DFT results

| Crystal | Symmetry | System | Method | Remark | Lattice thermal conductivity at 300 K (with only the defect's mass change) [W/(m K)] |
|---|---|---|---|---|---|
| 3C-silicon carbide | F-43m | cobalt on the silicon site, charge +1, defect conc. 1E20 cm-3, w/o free-carrier scattering | PBEsol (partly with r²SCAN force constants) + T-matrix and Boltzmann transport | the same calculation in r2SCAN missed its lab check on dopants that give free carriers; may not be converged in the phonon mesh; from a small supercell, whose images affect the defect strongly | 292 |